First-principles data

Task: estimate the MACE-MPA-0 (machine-learned potential) result for Hf4GaC2Te [Amm2].
Answer: volume per atom 17 Å3/atom

Task: estimate the PET-OMat-S (machine-learned potential) result for CsKAgSb [Ama2].
Answer: volume per atom 40 Å3/atom

Q: What does rev-vdW-DF2 give for HgVO3 [P-1]?
A: The volume per atom is 15 Å3/atom.

Q: What does PBEsol give for cubic B₄AsP₃ [P-43m]?
A: The volume per atom is 12 Å3/atom.